Calculated properties

When bulk In (phase not stated) is measured, the band gap is 0 eV (a metal, no gap). According to r2SCAN+rVV10, the (001) face of indium [I4̄3d, No. 220] (9.0 Å thick) has a calculated bandgap of 0.00 eV.
According to PBE, ZnMgHF₃ [Cmcm, No. 63] has a calculated bandgap of 5.28 eV.
According to PBEsol, the (010) face of ordered W₀.₇₅Mo₀.₂₅Si₂ [Cmmm, No. 65] (3.9 Å thick) has a calculated bandgap of 0.00 eV.
According to PBEsol, a film with its surfaces parallel to the (001) planes of ordered W₀.₅Mo₀.₅ (~10 Å thick ({211} of the parent cubic lattice)) has a calculated bandgap of 0.00 eV.